Simulation summary

1. monoclinic H<sub>4</sub>CoO<sub>2</sub>Br<sub>2</sub> (space group #12), neutral antisite Co on the Br sublattice, supercell size: 27 atoms, reference: pure elements: PBEsol defect formation energy 5.07 eV
2. tetragonal La<sub>3</sub>Pd<sub>2</sub>Si<sub>2</sub>N<sub>3</sub> (100) (space group #139), thickness t = 3.9 Å: HSE06 work function 2.61 eV
3. BiFeAl2O6 (space group R3), neutral Al vacancy (site 2 of 2), 40-atom cell, from the pure elements: r2SCAN (remark: not the ground state; doubtful) defect formation energy 9.71 eV
4. rhombohedral Sc<sub>8</sub>Ge<sub>3</sub>BiTe<sub>4</sub> (space group #166), neutral Te vacancy (site 2 of 2), supercell size: 32 atoms, reference: pure elements: LDA (remark: doubtful: it includes the strain energy of another functional's geometry) defect formation energy 4.03 eV
5. trigonal Mg<sub>2</sub>PbS<sub>3</sub> (space group #164): PBEsol lowest zone-center optical phonon frequency (negative if imaginary) 73.20 cm^-1, ⟨ε<sub>∞</sub>⟩ 7.907, directionally averaged long-wavelength refractive index 2.812
6. monoclinic Pb<sub>5</sub>Sn<sub>3</sub>SSe<sub>7</sub> (space group #6): r²SCAN+SOC calculated energy gap between occupied and unoccupied states 0.110 eV
7. HfZr2AlC (space group Cmc21): HSE12s (remark: doubtful: it includes the strain energy of another functional's geometry) mixing enthalpy with respect to Cmcm Zr<sub>3</sub>AlC and Cmcm Hf<sub>3</sub>AlC -0.691 meV per atom
8. In2Se (space group P-3m1), (10-10) surface, 10.5 Å film: r2SCAN calculated electronic band gap 0.00 eV
9. monoclinic HfTiVSe<sub>6</sub> (space group #8), free-standing 2D crystal, 1 ML: rVV10 net magnetization 0.14 Bohr magnetons per atom
10. gunningite (H<sub>2</sub>ZnSO<sub>5</sub>), neutral S vacancy, 36-atom host supercell: r2SCAN net magnetic moment of the simulation cell (spin only) 6 μB, largest on-site spin moment 1.475 μB
11. hexagonal FrLuO<sub>2</sub> (space group #194), neutral Lu vacancy, 32-atom host supercell: PBEsol (remark: doubtful: the moment doesn't fit the electron count, so bands are partly filled on this k-mesh) net magnetic moment of the simulation cell (spin only) 2.889 μB, largest on-site spin moment 0.326 μB
12. monoclinic Nb<sub>5</sub>Fe (space group #12): r2SCAN average DOS within approximately ±0.4 eV of the Fermi level 0.950 states/eV per atom, spin polarisation of the electronic states near the Fermi level -3.92 %, VRH shear modulus G 41.08 GPa, modulus of elasticity (Hill average) 113.9 GPa, largest on-site spin moment 2.069 μB, ν (Hill average) 0.386
13. cubic Mo<sub>6</sub>PtAg (space group #200), neutral Pt vacancy, supercell size: 32 atoms, reference: pure elements: HSE06 (remark: doubtful: it includes the strain energy of another functional's geometry) defect formation energy 4.04 eV
14. orthorhombic TiNi<sub>3</sub>Si<sub>4</sub> (space group #26): HISS average DOS within approximately ±0.4 eV of the Fermi level 0.272 states/eV per atom
15. triclinic Cd<sub>4</sub>Sn<sub>5</sub>GeO<sub>16</sub> (space group #2), neutral O vacancy (site 8 of 8), 26-atom host supercell: HSE06 average outward displacement of the defect's nearest neighbors -0.127 Å, maximum host-atom displacement Δr<sub>max</sub> 0.737 Å
16. monoclinic BS<sub>2</sub> (space group #14), B-site Al (site 1 of 2), 1 of 16 replaced: PBE0 calculated widest gap in the density of states around E<sub>F</sub> 3.772 eV, calculated energy gap between occupied and unoccupied states 3.772 eV
17. CsAlTe2 (space group I4/mcm): PET-MAD-S 1.6 (machine-learned potential) bulk modulus B 19 GPa
18. tetragonal Co<sub>2</sub>Pd<sub>9</sub>Au (space group #123): PBEsol unit-cell edge length a 3.840 Å, lattice constant c 11.56 Å
19. tetragonal ErAu<sub>4</sub> (space group #87): r²SCAN-L net magnetization 0.55 Bohr magnetons per atom
20. orthorhombic Au<sub>4</sub>InSb<sub>3</sub> (space group #65): WC average DOS within approximately ±0.4 eV of the Fermi level 0.425 states/eV per atom
21. monoclinic SrYAuSe<sub>3</sub> (space group #11): HSE06 unit-cell edge length a 8.359 Å, lattice parameter b 4.137 Å, lattice constant c 9.359 Å, ρ 6.463 g/cm³, nearest-neighbor distance averaged over all atoms 2.797 Å, cell angle beta (conventional cell) 104.3 degrees
22. Ba4AgZn (space group P4/mmm), Pd substituting for Ag, 25% Pd: r2SCAN average DOS within approximately ±0.4 eV of the Fermi level 0.968 states/eV per atom
23. Ba2Au3Si (space group Pmm2), Zn substituting for Au (next to 2 Si), 1 in 12: r2SCAN average DOS within approximately ±0.4 eV of the Fermi level 0.512 states/eV per atom
24. orthorhombic HfZr<sub>2</sub>TiN<sub>2</sub> (space group #38), N-site S (next to 2 Hf, 2 Ti and 2 Zr), 1 of 8 replaced: MS1 (remark: doubtful: it includes the strain energy of another functional's geometry) ΔE<sub>sub</sub> 1.16 eV